r2SCAN predicts that monoclinic AgAl₉P₄Se₈ in C2 has a B0 of 55 GPa.

r2SCAN gives trigonal Ti₂TaGe₂C₂ in P-3m1 a B0 of 181 GPa.

r2SCAN predicts that hexagonal MgCrN₂ in P6₃/mmc has a B0 of 211 GPa.

PBEsol predicts that LuBiO2 in R-3m has a B0 of 120 GPa.

r2SCAN predicts that Cu2PdPtO4 in Pnnm has a B0 of 178 GPa.

r2SCAN predicts that triclinic LaLuB₂O₆ in P-1 has a B0 of 165 GPa.

r2SCAN+rVV10 gives orthorhombic Th₃Tl₅ in Cmcm a B0 of 81 GPa.

r2SCAN gives rhombohedral Al₈B₄C₃ in R-3c a B0 of 159 GPa.

r2SCAN gives RbNa2Cu3P2 in R-3m a B0 of 35 GPa.

r2SCAN+rVV10 predicts that monoclinic BaInAsTe in P2₁/c has a B0 of 24 GPa.

PBEsol predicts that monoclinic MoPt₃ in C2/m has a B0 of 300 GPa.

r2SCAN gives orthorhombic SrNb₈O₁₄ in Pbam a B0 of 190 GPa.